DFT results

harmonic transition-state theory on r²SCAN+rVV10//rev-vdW-DF2 predicts that the reaction Ru(chd)* → Ru* + chd* on Ru(0001) (chd: 1,3-cyclohexadiene) (remark: the same calculation in rev-vdW-DF2 missed its lab check on barriers) has a log10 kf(200 °C) in s⁻¹ of 8.2, a log10 kf(300 °C) in s⁻¹ of 8.9, a log10 kf(400 °C) in s⁻¹ of 9.4 and a log10 kb (s⁻¹ per site, unit coverages) at 300 °C of 7.0.